Calculated properties

| compound | case | theory | remark | result |
|---|---|---|---|---|
| m-Hf0.5Zr0.5O2 (001) slab in vacuum (P21/c, 4 cation layers) | Hf and Zr ordered on alternating planes, unpassivated | one-shot HSE06 on r²SCAN+rVV10 orbitals and geometries | this method missed its lab check; the k-mesh can miss a band edge | ionisation energy from the bulk band edge (face with the higher vacuum level) 8.48 eV; depth of the bulk valence band maximum below the lower of the two surface vacuum levels 8.43 eV |
| unsupported (100) nanosheet comprising 6 cationic layers of orthorhombic Pca21-HfO2 | polar axis along c, 4 H2O adsorbed on each surface per 25 Å² cell | r²SCAN+rVV10 | the same calculation in HSE06 missed its lab check; some molecules are loosely bound and turn easily; sensitive to the arrangement of H; the k-mesh can miss a band edge | ionisation energy I from bulk Ev (mean of top and bottom faces) 5.63 eV |
| free-standing (110) slab of nonpolar orthorhombic (Pbcn) ZrO2 with 2 cation layers | indices based on a 5.0 × 5.6 × 5.2 Å unit cell, bare surfaces, symmetry preserved | one-shot HSE06 on r²SCAN+rVV10 orbitals and geometries | this method missed its lab check; the Pbcn crystal isn't quite a minimum; keeps its phase only while its symmetry is held; the k-mesh can miss a band edge | ionisation energy I from bulk Ev (mean of top and bottom faces) 7.44 eV |
| a free-standing (001) film of 7 cation layers cut from rutile (P42/mnm) TiO2 | bare | HSE06 on r²SCAN+rVV10 geometries | this method missed its lab check; the k-mesh can miss a band edge | ionisation energy I from bulk Ev (mean of top and bottom faces) 6.33 eV |